First-principles data

Al12CoNi2 (#12)
functional: PET-OMat-S (machine-learned potential)
remark: doubtful: the cell and its end members may not have kept one structure
energy of mixing from Al4Co and Al4Ni in the Cmmm structure: 27.88 meV/atom